Crystal	Space group	Case	Method	Remark	Result
AlNiZr	P63/mmc, no. 194	-	r2SCAN meta-GGA	-	unit cell dimension a 4.460 Å; unit-cell parameter c 5.490 Å; ρ 6.212 g cm⁻³; mean nearest-neighbor separation 2.632 Å
Nb6C2ON3	Cm, no. 8	-	SevenNet-l3i5 (machine-learned potential)	without LO-TO splitting	highest optical phonon frequency at Γ 690 cm-1
ordered Zn0.2Cd0.8S0.4Te0.6	R3m, no. 160	-	r2SCAN meta-GGA	-	enthalpy of formation -0.6 eV/atom
CuNi	P-6m2, no. 187	-	DFT (PBEsol)	-	phonon resistivity ρph perpendicular to c at T = 300 K 3.707 μΩ-cm; phonon contribution to the c-axis resistivity at 300 K 4.863 μΩ-cm; dimensionless electron–phonon coupling λel-ph 0.123; electronic mean free path ℓ at 300 K 18.29 nm
ordered Cd0.5Hg0.5Se0.5Te0.5	P-6m2, no. 187	-	r2SCAN+rVV10	-	reciprocal of the direction-averaged inverse hole effective mass 0.229 m_e
La3AsO6	R-3, no. 148	-	r2SCAN meta-GGA	-	reciprocal of the direction-averaged inverse hole effective mass 2.626 m_e; highest Gamma-point phonon wavenumber of the calculated cell 489.1 cm-1
Cr4MnMgSe8	F-43m, no. 216	-	DFT-LDA	doubtful: it includes the strain energy of another functional's geometry	enthalpy of formation -0.4 eV/atom
ordered Zn0.75Cd0.25As2	P-3m1, no. 164	-	DFT (PBEsol)	-	calculated bandgap energy 0.0 eV
RhAcH6	R-3m, no. 166	(0001) plane strained biaxially by -2%	HSE06 hybrid DFT	-	lowest q = 0 optical phonon frequency ν_opt (minus sign if imaginary) 89.75 cm-1
ordered Ga0.4Al0.6P	R3m, no. 160	at 4 GPa	GFN1-xTB (tight binding)	-	volume per atom 21 Å^3/atom
Zn3Pd	I4/mmm, no. 139	-	DFT-LDA	-	volume per atom 13 Å^3/atom
AlAgMg2Ba	I4mm, no. 107	-	PET-OMat-S (machine-learned potential)	without LO-TO splitting	highest optical phonon frequency at Γ 228 cm-1
BiGaS3	P21/m, no. 11	-	vdW-DF3-opt1	doubtful: it relaxed to a cell whose proportions differ from the given one's by over 8%	reciprocal of the direction-averaged inverse hole effective mass 0.523 m_e
ScCo3B	Pm-3m	-	rSCAN	-	volume per atom 11 Å^3/atom
C3GeSi6	R3m, no. 160	-	GFN1-xTB (tight binding)	-	elastic stiffness c44 53.75 GPa; Poisson's ratio (Voigt–Reuss–Hill average) 0.283; empirically predicted hardness HV 9.044 GPa; speed of sound (longitudinal, polycrystalline) 8.168 km s⁻¹; speed of sound (shear waves, polycrystal) 4.494 km s⁻¹; θD from the mean sound velocity 597.9 K
PdNb4	C2/m, no. 12	-	HSE06 hybrid DFT	-	volume per atom 17 Å^3/atom